Calculated properties

* adsorbate-free Ru(0001) versus β-phase Si3N4(0001) with coverages of 6.0 OH nm⁻² and 6.0 NH nm⁻², initial uptake of bis(cyclopentadienyl)ruthenium with no inhibitor, precursor supplied at 10 Pa: transition-state theory on optB88-vdW//r2SCAN+rVV10 (no better than guessing on published processes) (remark: r2SCAN+rVV10 missed its lab check on sticking probabilities; first steps on ideal surfaces, not a film's selectivity; the slab has a lower form; this approach missed its lab check on selectivity; uptake on Ru(0001) may be too high) log10 of the uptake rate on Ru(0001) over that on hydroxylated Si3N4 (150 °C) 19.5, log10 of the uptake rate on Ru(0001) over that on hydroxylated Si3N4 (250 °C) 15.5, log10 of the uptake rate on Ru(0001) over that on hydroxylated Si3N4 (350 °C) 12.8
* outward H diffusion at Mo3Si(110) (Si-terminated), 1.5 H atoms/nm², from the most stable subsurface site within 2.15 Å of the surface to the most stable surface site: r2SCAN+rVV10 on rescaled rev-vdW-DF2 geometries (remark: not checked against measurements) overall barrier (without zero-point energy) 0.14 eV
* Cu on the Al sublattice at the Σ5 (210)[001] symmetric tilt GB of Cu3Au-type Al3Sc, Al-site substitution at the loosest site, GB area per solute 1.12 nm²: DFT (r2SCAN) (remark: not checked against measurements) segregation energy from a substitutional site in bulk Al3Sc (negative if bound) -0.63 eV
* the aqueous cleavage of the Ge-Ge bond of Ge(GeH3)(OH)2-GeH3 (a cluster model of germanium) by HF2⁻, 3 further explicit waters, etchant at 1 mol/L, associative path: LC-ωPBE-D3(BJ)/SMD//B3LYP-D4 (remark: this method missed its lab check; a lower path may exist; ωB97M-V's barriers for Ge and SiGe are far above those from measured etch rates) Gibbs energy barrier at 25 °C (largest rise from the reactants or any minimum reached first) 153.5 kJ/mol, log10 of the Eyring rate per bond in s⁻¹ (25 °C, 1 mol/L of etchant) -14.1
* gaseous TaCl(NMe2), name: chloro(dimethylamido)tantalum: PBE0-D3(BJ)//ωB97X-D3(BJ) (remark: a ground state's spin is unsure) electronic energy of the quartet relative to the doublet -0.08 eV
* amorphous SiO2 with 4.1 Si-CH3 groups/nm², reaction Ru(tmm)(CO)3 → Ru(tmm)(CO)2* + CO (Ru(tmm)(CO)3 = tricarbonyl(trimethylenemethane)ruthenium), cell footprint 1.45 nm²: r2SCAN+rVV10 (remark: may include the release of crowding strain; one patch of a glass that a learned potential made; the slab may have a lower form) length of the new Ru-O bond in the product 2.35 Å
* the gas-phase dissociation CFI → CF + I: B2GP-PLYP-D3(BJ)//ωB97X-D3(BJ) (remark: not checked against measurements) bond dissociation energy at 0 K 1.84 eV
* one Pb atom on suspended single-layer 1T-PtS2 with a closest-spaced pair of V_S, one per face, transition-state structure for through-plane migration across the sheet: r2SCAN+rVV10 deformation energy of the sheet 3.12 eV
* the reactant complex of the gas-phase reaction HfCl4 + SiH(OSiH3)3 → HfHCl3 + SiCl(OSiH3)3, singlet; second reactant: a molecular model of a hydride; surface modeled: silica: PW6B95-D3(BJ)//ωB97X-D3(BJ) (remark: not checked against measurements) enthalpy at 298 K relative to the separated reactants -55.0 kJ/mol
* Al0.75Sc0.25N (wurtzite), La content 16.7% of cation sites, (0001) film, -1% biaxial strain, Al28Sc12La8N48 SQS cell, homogeneous polarization switching via the h-BN-like structure: DFT (r2SCAN) (remark: the same calculation in r2SCAN+rVV10 missed its lab check; real films switch at far lower fields) intrinsic coercive field from the path's steepest slope (forward) 31.5 MV/cm, intrinsic coercive field from the path's steepest slope (backward) 32.8 MV/cm
* bare rutile TiO2(110), etch step CH2F2(g) → CH2F (on 1 O and 1 Ti) + F (on 1 Ti) (CH2F2 breaking its C-F bond), 1.15 nm² cell: r2SCAN+rVV10 (remark: not checked against measurements; sensitive to the slab's thickness) activation barrier (from the adsorbed state) 1.54 eV, transition-state energy (relative to the separated reactants) 0.72 eV, reverse barrier 2.74 eV, overall barrier (largest rise from any state to a later one) 1.54 eV
* the reaction Zn(C2H5)* + RuCl4* → Zn(C2H5)Cl* + RuCl3* on Ru(0001): harmonic transition-state theory on r2SCAN+rVV10//rev-vdW-DF2 (remark: the same calculation in rev-vdW-DF2 missed its lab check on barriers; DFT didn't follow the whole path; a reactant or product has no intact minimum) log10 of the forward rate constant in s⁻¹ (200 °C, per site at unit coverages) -19.6, log10 of the forward rate constant in s⁻¹ (300 °C, per site at unit coverages) -13.9, log10 of the forward rate constant in s⁻¹ (400 °C, per site at unit coverages) -9.8